Computed values

crystal, system, functional, remark, reaction energy (from the separated reactants to the product) [eV]
β-Si₃N₄(0001) with surface densities of 6.0 NH₂/nm² and 6.0 NH/nm², "etch step F2(g) → 2 F (near the surface, with no covalent bond to it), with none of the surface's bonds parted (the first reaction of F2 near the Si-N back bond of (*N)2SiF2; once the site has reacted with 1 HF; the site also has a dative bond to *NH2), 1.50 nm² cell", RPBE//r2SCAN+rVV10, not checked against measurements; its electronic state is in doubt, -1.24